Simulation summary

* GaAlCr$_2$S$_6$ (space group Cm, #8): rVV10 G$_H$ 24.38 GPa, E$_{VRH}$ 62.43 GPa, highest zone-center phonon frequency of the computed cell 476.6 cm-1, maximum site-projected spin moment 2.797 Bohr magnetons, formation energy referenced to the Cmc21 phases of CrAlS$_3$ and CrGaS$_3$ 0.100 meV/atom, VRH Poisson's ratio 0.281
* RhMgCsCl$_6$ (space group P312, #149): BEEF-vdW G$_H$ 7.95 GPa, E$_{VRH}$ 20.83 GPa, elastic stiffness coefficient c$_{11}$ 38.65 GPa, elastic stiffness coefficient c$_{12}$ 14.73 GPa, elastic stiffness coefficient c$_{13}$ 10.70 GPa
* Sr$_3$BaLi$_4$P$_4$ (space group C2/m, #12): DFT-PBEsol G$_H$ 36.17 GPa, E$_{VRH}$ 86.11 GPa, highest zone-center phonon frequency of the computed cell 419.1 cm-1, formation energy referenced to the P63/mmc phases of LiBaP and LiSrP 4.885 meV/atom, VRH Poisson's ratio 0.190, longitudinal wave speed c$_L$ in a polycrystal 5.261 km s⁻¹
* Sc$_2$CuAgS$_4$ (space group I$\bar{4}$2m, #121): PET-OMAD-S (machine-learned potential) G$_H$ 12.27 GPa, E$_{VRH}$ 34.78 GPa, elastic stiffness coefficient c$_{11}$ 87.12 GPa, elastic stiffness coefficient c$_{12}$ 70.91 GPa, elastic stiffness coefficient c$_{13}$ 63.32 GPa, elastic stiffness coefficient c$_{33}$ 73.32 GPa
* NbAlO$_4$ (space group F$\bar{4}$3m, #216): optB88-vdW G$_H$ 17.25 GPa, E$_{VRH}$ 48.65 GPa, elastic stiffness coefficient c$_{11}$ 105.0 GPa, elastic stiffness coefficient c$_{12}$ 83.06 GPa, elastic stiffness coefficient c$_{44}$ 23.35 GPa
* In$_2$MnS$_2$Se$_2$ (space group P1, #1): SevenNet-l3i5 (machine-learned potential) G$_H$ 13.04 GPa, E$_{VRH}$ 33.78 GPa, VRH Poisson's ratio 0.295, longitudinal wave speed c$_L$ in a polycrystal 3.197 km s⁻¹, polycrystalline transverse sound velocity 1.723 km s⁻¹, Debye temperature from elastic wave velocities 190.0 K
* BaAl2C2 (space group P-3m1): PET-MAD-S 1.6 (machine-learned potential) G$_H$ 88.57 GPa, E$_{VRH}$ 207.9 GPa, elastic stiffness coefficient c$_{11}$ 227.3 GPa, elastic stiffness coefficient c$_{12}$ 40.55 GPa, elastic stiffness coefficient c$_{13}$ 41.80 GPa, elastic stiffness coefficient c$_{33}$ 253.4 GPa
* W$_4$La$_2$Si$_3$GeC$_2$ (space group I4mm, #107): PET-OMAD-S (machine-learned potential) G$_H$ 89.14 GPa, E$_{VRH}$ 226.6 GPa, highest zone-center phonon frequency of the computed cell 746.0 cm-1, formation energy referenced to the P4/mmm phases of LaW$_2$Si$_2$C and LaW$_2$Ge$_2$C -2.700 meV/atom, VRH Poisson's ratio 0.271, longitudinal wave speed c$_L$ in a polycrystal 5.283 km s⁻¹
* MoTaCN (space group Pmm2, #25): PET-OMat-S (machine-learned potential) G$_H$ 225.6 GPa, E$_{VRH}$ 555.4 GPa, VRH Poisson's ratio 0.231, longitudinal wave speed c$_L$ in a polycrystal 7.415 km s⁻¹, polycrystalline transverse sound velocity 4.385 km s⁻¹, Debye temperature from elastic wave velocities 655.9 K
* half-Heusler IrNbGe: PET-MAD-S 1.6 (machine-learned potential) G$_H$ 78.59 GPa, E$_{VRH}$ 203.9 GPa, elastic stiffness coefficient c$_{11}$ 242.1 GPa, elastic stiffness coefficient c$_{12}$ 130.0 GPa, elastic stiffness coefficient c$_{44}$ 98.56 GPa, VRH Poisson's ratio 0.297
* InCdCsBr$_2$Cl$_4$ (space group C2, #5): DFT-PBEsol G$_H$ 5.19 GPa, E$_{VRH}$ 13.97 GPa, VRH Poisson's ratio 0.346, longitudinal wave speed c$_L$ in a polycrystal 2.501 km s⁻¹, polycrystalline transverse sound velocity 1.212 km s⁻¹
* Ti3In2 (space group R-3m): PET-OMat-S (machine-learned potential) G$_H$ 34.59 GPa, E$_{VRH}$ 92.55 GPa, elastic stiffness coefficient c$_{11}$ 168.8 GPa, elastic stiffness coefficient c$_{12}$ 77.44 GPa, elastic stiffness coefficient c$_{13}$ 53.53 GPa, elastic stiffness coefficient c$_{33}$ 153.9 GPa
* Ca2RhNiGe2 (space group P-4m2): PET-OMat-S (machine-learned potential) G$_H$ 29.68 GPa, E$_{VRH}$ 76.19 GPa, elastic stiffness coefficient c$_{11}$ 101.7 GPa, elastic stiffness coefficient c$_{12}$ 29.41 GPa, elastic stiffness coefficient c$_{13}$ 49.18 GPa, elastic stiffness coefficient c$_{33}$ 70.52 GPa
* Pb$_2$CsRbAs$_2$ (space group C2/m, #12): DFT-HSE06 G$_H$ 13.30 GPa, E$_{VRH}$ 33.74 GPa, VRH Poisson's ratio 0.268, longitudinal wave speed c$_L$ in a polycrystal 2.664 km s⁻¹, polycrystalline transverse sound velocity 1.499 km s⁻¹, Debye temperature from elastic wave velocities 149.6 K
* GaCuGe$_2$O$_6$ (space group R3, #146): SevenNet-l3i5 (machine-learned potential) G$_H$ 53.39 GPa, E$_{VRH}$ 142.6 GPa, elastic stiffness coefficient c$_{11}$ 286.9 GPa, elastic stiffness coefficient c$_{12}$ 127.6 GPa, elastic stiffness coefficient c$_{13}$ 70.59 GPa, elastic stiffness coefficient c$_{33}$ 217.2 GPa
* MoTiN (space group P4/nmm, #129): PET-OMat-S (machine-learned potential) G$_H$ 120.1 GPa, E$_{VRH}$ 308.6 GPa, elastic stiffness coefficient c$_{11}$ 370.8 GPa, elastic stiffness coefficient c$_{12}$ 137.8 GPa, elastic stiffness coefficient c$_{13}$ 169.0 GPa, elastic stiffness coefficient c$_{33}$ 489.8 GPa